1. CaHfO in P-3m1: r2SCAN meta-GGA E_form -2.10 eV/atom
2. Bi2SbTe5 in R-3m: r2SCAN+rVV10 mean atomic volume 33.6 A^3/atom
3. BiSc3O6 in P21/c: r2SCAN+rVV10 E_hull (compound itself excluded from the hull) 45 meV per atom
4. La2CoSb3 in Ibca: r2SCAN+rVV10 maximum magnetic moment on an individual atom 1.40 μ_B, magnetization 0.04 T, magnitude of the spin polarisation P at the Fermi energy 13 %, energy of the lowest non-ferromagnetic order relative to the ferromagnetic state -35 meV per magnetic atom
5. KBaSb in F-43m: r2SCAN meta-GGA rigidity modulus 10 GPa, Young's modulus 26 GPa
6. LaYRhAl4Si2 in I4mm: a learned potential, on a structure that the potential relaxed and DFT didn't volume of the MLFF-optimized structure without DFT optimization 19.28 A^3/atom, MLFF formation energy E_form of the MLFF-optimised structure without DFT re-optimisation -0.746 eV/atom, ML-potential decomposition energy (negative if stable, structure relaxed by the potential and not by DFT) 31 meV per atom
7. MoS4 in P1: r2SCAN+rVV10 E_form -0.57 eV/atom
8. Li2HgZnI4 in I-42m: HSE06 hybrid DFT calculated direct gap Eg^dir 3.03 eV, calculated electronic band gap Eg with SOC included 3.02 eV
9. (103) TiNbMn4SnSb surface in P4/mmm: r2SCAN meta-GGA surface formation energy 1.34 J/m²
10. Au2ZrOSe4 in P21/m: r2SCAN+rVV10 mass per unit volume 7.59 g/cm3, E_hull (compound itself excluded from the hull) 111 meV per atom, cohesive energy (E_coh) 4.36 eV/atom
11. ScPd2Bi in I4/mmm: r2SCAN+rVV10 E_form -0.71 eV/atom
12. (11-1) Sr4Y4Mn2Fe3Zr3O24 surface in Cc: r2SCAN meta-GGA surface formation energy 1.29 J/m²
13. LaFeGeO5 in C2/c: r2SCAN meta-GGA (remark: not an altermagnet) current spin polarization along the optimal direction 0.00 %, maximum altermagnetic spin splitting 0.00 eV, average altermagnetic (AM) splitting of opposite-spin bands 0.000 eV
14. Sc2MnFeRu2 in Ama2: r2SCAN meta-GGA B0 135 GPa
15. AlMo3N5 in C2/m: r2SCAN meta-GGA mean atomic volume 10.2 A^3/atom
16. ZnMn2SiS5 in Cmm2: r2SCAN+rVV10 mass per unit volume 3.24 g/cm3, E_hull (compound itself excluded from the hull) 38 meV per atom, cohesive energy (E_coh) 4.14 eV/atom
17. (110) Mn3FeB2 surface in Fmm2: r2SCAN meta-GGA work function Φ 4.02 eV
18. LaMoN3 in Pna21: r2SCAN meta-GGA mass per unit volume 6.65 g/cm3, E_hull (compound itself excluded from the hull) 98 meV per atom, cohesive energy (E_coh) 5.79 eV/atom
19. CaLaYPo4 in Cm: HSE06 hybrid DFT calculated direct gap Eg^dir 1.70 eV
20. MnNi4Be2Ga in P4/mmm: r2SCAN meta-GGA E_form -0.31 eV/atom
21. CuNiO3 in P21/m: r2SCAN meta-GGA mass per unit volume 5.62 g/cm3, cohesive energy (E_coh) 4.16 eV/atom
22. CaCdSe2 in Pmn21: r2SCAN meta-GGA E_form -1.51 eV/atom
23. KSbTe2 in R-3m: r2SCAN+rVV10 mean atomic volume 35.0 A^3/atom
24. AlTaWO7 in P1: r2SCAN+rVV10 E_form -2.84 eV/atom